{"formula": "initially bare TiN(100), then modified (N replaced by 2 O: 1.4 per nm²)", "case": "recoil ejection of TiO from the surface, kick along the outward normal to the group TiO as a whole, which has 4 Ti-N and 1 Ti-O bonds to the surface and whose Ti lies 1.65 Å below the highest atom, 0.71 nm² cell at 0 K", "xc": "r2SCAN molecular dynamics", "remark": "not checked against measurements", "outward kinetic energy left to the TiO once it has escaped (estimated after a recoil of 7.51 eV) [eV]": 0.03, "outward kinetic energy left to the TiO once it has escaped (estimated after a recoil of 7.923 eV) [eV]": 0.39, "outward kinetic energy left to the TiO once it has escaped (estimated after a recoil of 10.59 eV) [eV]": 3.02}